r2SCAN run on intermetallic CaAg₆Ga₂(102) surface (space group #123) (remark: on (102), N nearest to Ca and Ga, H to Ga) finished: r2SCAN E_act for surface dissociation of NH₃ (gas-phase initial state) = 0.58 eV, r2SCAN E_act for NH₃_ads dissociation = 1.45 eV, r2SCAN TS energy for NH₃ dissociation relative to the gas-phase molecule and clean surface = 0.581 eV
r2SCAN run on intermetallic Fe₂CoAl₄(001) surface (space group #12) (remark: on (001), with the saddle 0.38 eV below the gas) finished: r2SCAN E_act for surface dissociation of NH₃ (gas-phase initial state) = 0.00 eV
r2SCAN run on Sc16O15 (space group R-3m), (10-14) surface (remark: on the ScO side of (10−14), with the saddle 0.54 eV below the gas) finished: r2SCAN E_act for surface dissociation of NH₃ (gas-phase initial state) = 0.00 eV
r2SCAN run on Y₄TlInSe₂ (yttrium thallium indium selenide) (space group #187), (10-10) surface plane (remark: on the In side of (10−10), with the saddle 0.16 eV below the gas) finished: r2SCAN E_act for surface dissociation of NH₃ (gas-phase initial state) = 0.00 eV
r2SCAN run on Mn₂VGe (manganese vanadium germanide) (space group #225), (110) surface plane (remark: on (110), with the saddle 0.26 eV below the gas) finished: r2SCAN E_act for surface dissociation of NH₃ (gas-phase initial state) = 0.00 eV
r2SCAN run on intermetallic HfCo₃(111) surface (space group #221) (remark: on (111), with the saddle 0.45 eV below the gas) finished: r2SCAN E_act for surface dissociation of NH₃ (gas-phase initial state) = 0.00 eV
r2SCAN run on LiCuMnO₄ (lithium copper manganese oxide) (space group #74), (110) surface plane (remark: on (110), with the saddle 0.47 eV below the gas) finished: r2SCAN E_act for surface dissociation of NH₃ (gas-phase initial state) = 0.00 eV
r2SCAN run on Co₂TiGe (cobalt titanium germanide) (space group #225), (110) surface plane (remark: on (110), with the saddle 0.40 eV below the gas) finished: r2SCAN E_act for surface dissociation of NH₃ (gas-phase initial state) = 0.00 eV
r2SCAN run on Tm₂V₃Ge₄ (thulium vanadium germanide) (space group #14), (100) surface plane (remark: on (100), with the saddle 0.35 eV below the gas) finished: r2SCAN E_act for surface dissociation of NH₃ (gas-phase initial state) = 0.00 eV
r2SCAN run on CaCo2Si3 (space group I4/mmm), (001) surface (remark: on the first side of (001), with the saddle 0.18 eV below the gas) finished: r2SCAN E_act for surface dissociation of NH₃ (gas-phase initial state) = 0.00 eV
r2SCAN run on InTi₃N₂ (indium titanium nitride) (space group #194), (0001) surface plane (remark: on (0001), N next to In and Ti, H to Ti) finished: r2SCAN E_act for surface dissociation of NH₃ (gas-phase initial state) = 0.34 eV, r2SCAN E_act for NH₃_ads dissociation = 0.87 eV, r2SCAN TS energy for NH₃ dissociation relative to the gas-phase molecule and clean surface = 0.341 eV, r2SCAN dissociative adsorption energy of NH₃ (adjacent fragments) = -1.27 eV
r2SCAN run on intermetallic LaMgNi₂Sn₂(01-12) surface (space group #164) (remark: on (01−12), with the saddle 0.37 eV below the gas) finished: r2SCAN E_act for surface dissociation of NH₃ (gas-phase initial state) = 0.00 eV